Computed values

- CoNi₃Si₄ (Pm), +3% biaxial strain in the (100) plane, other dimensions held: DFT-LDA mean density of states in a window of roughly ±0.2 eV centred on EF 0.296 states/eV per atom
- NiAgCu₄ (R3̄m): WC mean density of states in a window of roughly ±0.2 eV centred on EF 0.470 states/eV per atom
- HfSi4CGe4 (R3m), at 7.5 GPa: AM05 mean density of states in a window of roughly ±0.2 eV centred on EF 0.392 states/eV per atom
- NaPb3 (P4/mmm), -2.25% biaxial strain in the (110) plane: WC (remark: doubtful) mean density of states in a window of roughly ±0.2 eV centred on EF 0.517 states/eV per atom, average Fermi velocity 5.394 10⁵ m/s
- VNbO₄ (Cmmm), +3% uniaxial strain along [010]: DFT (PBE) mean density of states in a window of roughly ±0.2 eV centred on EF 0.513 states/eV per atom, spin polarization near EF 81.31 %, maximum site-projected spin moment 1.598 μ_B, strain-induced change in total energy 8.818 meV/atom, stress along the uniaxial loading direction (positive for tension) 8.527 GPa
- TiVN₂ (Pmm2), -1% biaxial strain in the (010) plane: DFT-LDA mean density of states in a window of roughly ±0.2 eV centred on EF 0.732 states/eV per atom, average Fermi velocity 2.306 10⁵ m/s, strain-induced change in total energy 4.488 meV/atom, mean in-plane stress σ∥ (positive = tensile) -8.080 GPa
- SnReTe₄ (P3m1): RPBE mean density of states in a window of roughly ±0.2 eV centred on EF 0.843 states/eV per atom
- SrCoCO₂ (P4/mmm): revPBE mean density of states in a window of roughly ±0.2 eV centred on EF 0.648 states/eV per atom, spin polarization near EF -43.48 %, maximum site-projected spin moment 0.735 μ_B
- LaIr3Si2 (P6/mmm): DFT (PBE) mean density of states in a window of roughly ±0.2 eV centred on EF 0.314 states/eV per atom
- SrCdP (P6̄m2): DFT (PBE) mean density of states in a window of roughly ±0.2 eV centred on EF 0.592 states/eV per atom, average Fermi velocity 4.691 10⁵ m/s
- NiPd (R3̄m), on the lattice of NiCu: DFT (PBE) mean density of states in a window of roughly ±0.2 eV centred on EF 2.210 states/eV per atom, average Fermi velocity 2.564 10⁵ m/s, maximum site-projected spin moment 0.000 μ_B
- In4N2PSb (Cm), -1% biaxial strain in the (001) plane: r2SCAN+SOC mean density of states in a window of roughly ±0.2 eV centred on EF 0.139 states/eV per atom
- B2 ScAg (Pm-3m): r2SCAN meta-GGA mean density of states in a window of roughly ±0.2 eV centred on EF 0.729 states/eV per atom
- MoSe₂ (molybdenum diselenide), free-standing 2D crystal: DFT (PBE) mean density of states in a window of roughly ±0.2 eV centred on EF 0.438 states/eV per atom
- BaVSe₃ (P6₃/mmc), spins ferromagnetic: DFT (PBEsol) mean density of states in a window of roughly ±0.2 eV centred on EF 0.851 states/eV per atom, spin polarization near EF 70.17 %, maximum site-projected spin moment 0.904 μ_B
- PdNi₄ (R3̄m), no spin: LAK mean density of states in a window of roughly ±0.2 eV centred on EF 2.424 states/eV per atom
- Ti₃CrCN₃ (Cm), -2% uniaxial strain along [001]: DFT (PBEsol) mean density of states in a window of roughly ±0.2 eV centred on EF 0.269 states/eV per atom, spin polarization near EF -49.45 %, maximum site-projected spin moment 1.511 μ_B, strain-induced change in total energy 5.473 meV/atom, stress along the uniaxial loading direction (positive for tension) -9.668 GPa
- AgAuO₂ (P3̄m1): PBEsol+D3 mean density of states in a window of roughly ±0.2 eV centred on EF 0.593 states/eV per atom, average Fermi velocity 2.693 10⁵ m/s
- Ca₂ZnBi₂ (Ibam): PBE+D3(BJ) mean density of states in a window of roughly ±0.2 eV centred on EF 0.109 states/eV per atom
- In₅PSb₄ (R3m): SCAN (remark: doubtful) mean density of states in a window of roughly ±0.2 eV centred on EF 0.038 states/eV per atom
- NbW₂Mo (Pmmm), +1.12% shear strain between [100] and [001]: DFT (PBEsol) mean density of states in a window of roughly ±0.2 eV centred on EF 0.420 states/eV per atom, average Fermi velocity 7.681 10⁵ m/s, strain-induced change in total energy 0.539 meV/atom, shear component of the stress tensor 1.048 GPa
- Nb₃CN₂ (P3̄m1): DFT (PBEsol) mean density of states in a window of roughly ±0.2 eV centred on EF 0.448 states/eV per atom
- Sn2CdP2 (P4mm), at 10 GPa: DFT (PBEsol) mean density of states in a window of roughly ±0.2 eV centred on EF 0.414 states/eV per atom
- Cu3Au-type PdAu₃, +3% uniaxial strain along [001], other dimensions held: PBE+SOC (remark: doubtful) mean density of states in a window of roughly ±0.2 eV centred on EF 0.348 states/eV per atom
- BaCaPb₂O₆ (P4/mmm): DFT (PBEsol) (remark: doubtful) mean density of states in a window of roughly ±0.2 eV centred on EF 0.104 states/eV per atom
- GaAlNSb (P3m1): WC mean density of states in a window of roughly ±0.2 eV centred on EF 0.232 states/eV per atom, average Fermi velocity 8.892 10⁵ m/s
- Ru₄GeSn (P6̄m2): DFT (PBE) mean density of states in a window of roughly ±0.2 eV centred on EF 1.377 states/eV per atom, spin polarization near EF -32.75 %, maximum site-projected spin moment 0.597 μ_B
- CuS (copper monosulfide) (P4₂/mmc), -0.5% uniaxial strain along [110]: DFT (PBE) mean density of states in a window of roughly ±0.2 eV centred on EF 0.398 states/eV per atom, average Fermi velocity 6.139 10⁵ m/s, strain-induced change in total energy 0.017 meV/atom, stress along the uniaxial loading direction (positive for tension) -0.045 GPa
- Pb (metallic lead) (I4₁/amd): rSCAN mean density of states in a window of roughly ±0.2 eV centred on EF 0.564 states/eV per atom, average Fermi velocity 12.56 10⁵ m/s
- CaGeH₄ (P6̄m2): DFT-LDA mean density of states in a window of roughly ±0.2 eV centred on EF 0.095 states/eV per atom
- La₂ScNb (Pmm2): DFT (PBE) mean density of states in a window of roughly ±0.2 eV centred on EF 1.219 states/eV per atom, average Fermi velocity 2.581 10⁵ m/s
- Ni (Fm-3m): DFT (PBEsol) mean density of states in a window of roughly ±0.2 eV centred on EF 1.648 states/eV per atom, average Fermi velocity 2.857 10⁵ m/s, spin polarization near EF -79.51 %, VRH shear modulus G 107.8 GPa, Young's modulus E in the Hill approximation 279.3 GPa, elastic constant C11 316.4 GPa; vs experiment: shear modulus 76 GPa (electroformed), Young's modulus 200 GPa (fcc, 298 K), C11 247 GPa (fcc, 300 K)